Pb at the Mo position (14-fold site) in Mo4Cr3 [Cmmm] (1 in every 16 substituted) was studied in DFT-HSE06, where its electronic density of states near the Fermi level (within about 0.4 eV) equals 0.603 states/eV per atom. Within HISS, Hf2TaS3Se3 [P3m1] is found to have an electronic density of states near the Fermi level (within about 0.4 eV) of 0.205 states/eV per atom. Within DFT (LDA), P at the N position in epsilon-Ni3N (with 25% phosphorus) is found to have an electronic density of states near the Fermi level (within about 0.4 eV) of 0.641 states/eV per atom. Within DFT-PBEsol, TiPd2 [I4/mmm] is found to have an electronic density of states near the Fermi level (within about 0.4 eV) of 0.648 states/eV per atom. K substituting for Sr (next to 4 Rh and 4 Si) in Sr2Rh2GeSi [P4mm] (1 in 8) was studied in HISS, where its electronic density of states near the Fermi level (within about 0.4 eV) equals 0.416 states/eV per atom. Mo at the Nb position in NbPd3Zn2 [P4/mmm] (1 in every 4 substituted) was studied in DFT-r2SCAN, where its electronic density of states near the Fermi level (within about 0.4 eV) equals 0.403 states/eV per atom. Within optPBE-vdW, a neutral H interstitial in Hf2Ge [P-62m] (calculated in a cell of 27 atoms) is found to have an electronic density of states near the Fermi level (within about 0.4 eV) of 0.451 states/eV per atom. In at the Cr position in cubic Laves phase TiCr2 (1 in every 16 substituted) was studied in DFT-PBEsol, where its electronic density of states near the Fermi level (within about 0.4 eV) equals 0.866 states/eV per atom.